DFT results

[PET-MAD-S 1.6 (machine-learned potential)] ZrV3In2C2 (P3m1) (remark: without LO-TO splitting): highest zone-center phonon = 638 cm⁻¹
[DFT (r2SCAN)] Sr4PbTe5 (I4/m) (remark: without LO-TO splitting): highest zone-center phonon = 127 cm⁻¹
[r2SCAN+rVV10] TaSnPtS6 (Cm) (remark: without LO-TO splitting): highest zone-center phonon = 346 cm⁻¹
[PET-OMat-S (machine-learned potential)] LaPd4Au (Cmmm) (remark: without LO-TO splitting): highest zone-center phonon = 240 cm⁻¹
[DFT (PBEsol)] Rb2YBiTe4 (P2/m) (remark: without LO-TO splitting): highest zone-center phonon = 162 cm⁻¹
[PET-OMat-S (machine-learned potential)] Rb2TeS2 (Cmc21) (remark: without LO-TO splitting): highest zone-center phonon = 331 cm⁻¹
[DFT (PBEsol)] ordered Si0.5Sn0.5 (P63mc) (remark: without LO-TO splitting): highest zone-center phonon = 347 cm⁻¹
[HSEsol] Na2CuPS4 (I-42m) (remark: without LO-TO splitting): highest zone-center phonon = 555 cm⁻¹